Calculated properties

PBEsol gives an ultrathin sheet of Sc2SeTeS an alloy formation energy referenced to the corresponding Sc2SeTe2 and Sc2SeS2 sheets of 42.56 meV atom⁻¹.

PET-OMAD-S+D3(BJ) (machine-learned potential) gives an ultrathin sheet of Sc6Se3Te2S4 (remark: doubtful: the cell and its end members may not have kept one structure) an alloy formation energy referenced to the corresponding Sc2SeTe2 and Sc2SeS2 sheets of 30.78 meV atom⁻¹.

PBE gives an ultrathin sheet of Sc6Se3Te4S2 (remark: doubtful: it includes the strain energy of another functional's geometry) an alloy formation energy referenced to the corresponding Sc2SeTe2 and Sc2SeS2 sheets of 29.76 meV atom⁻¹.